At the ωB97X-D3(BJ) level, the gas-phase proton-transfer reaction BCl(OH)2 + H2O → B(OH)3 + HCl shows a B–Cl bond distance (reacting bond, first reactant) of 1.79 Å, a B-Cl Mayer BO (reacting bond, reactant 1) of 1.18, a Hirshfeld charge of B in the first reactant of 0.27 e, a r(H-O) for the reacting bond of reactant 2 of 0.96 Å and a Mayer bond index for the H-O bond that reacts in the second reactant of 1.00.